Calculated properties

Compound; Space group; Case; Method; Remark; Result
Ba2ZrPbO6; P4/mmm; +1% uniaxial strain along [110]; DFT (PBEsol); -; volume 15.3 Å³ per atom
CrFeRh2; I4/mmm, no. 139; -; SevenNet-0 (machine-learned potential); -; "shear modulus (Hill average) 40.79 GPa; Young's modulus (Hill average) 114.0 GPa; highest zone-centre vibration of the computed cell 242.6 cm⁻¹; energy relative to the Pmmm order 10.89 meV/atom; Poisson's ratio (Hill average) 0.397"
ordered LiBr0.75Cl0.25; Pm-3m, no. 221; applied [001]–[110] shear of +2.25%; GW (G₀W₀@PBE); -; computed band gap 7.36 eV
HfMoCN; P3m1; -; MACE-MPA-0 (machine-learned potential); "doubtful: it relaxed to a cell whose proportions differ from the given one's by over 8%; without LO-TO splitting"; top optical phonon 562 cm⁻¹
GeSi3C3Sn; P3m1; -; DFT (PBEsol); -; density of states within about 0.2 eV of the Fermi level 0.153 states/eV per atom
TiSSe; -; sheet, -1.5% uniaxial strain in its plane, at right angles to a shortest lattice vector; CHGNet 0.3.0 (machine-learned potential); -; "energy relative to the unstrained cell 0.837 meV/atom; uniaxial stress, positive in tension -0.581 N/m"
PbSiGe2; P3m1, no. 156; -0.75% equibiaxial strain in (0001); DFT (PBE); -; strain normal to the (0001) plane 0.402 %
InCu2AuSn2; I4mm, no. 107; using the AgCu2AuSn2 cell parameters; WC; -; density of states within about 0.2 eV of the Fermi level 0.318 states/eV per atom